O vacancy with added NH near the a-HfO2/a-In2O3 interface, 0.0 Å into the amorphous HfO2 from interface 1 | r2SCAN meta-GGA (remark: one site in one model; shallow levels aren't counted; the passivant doesn't stay bonded at the defect; includes a wider rearrangement of the stack; its depth differs with its charge) | stable charge with the Fermi level at the VBM of amorphous In2O3: 4 e | stable charge with the Fermi level at the CBM of amorphous In2O3: 0.00 e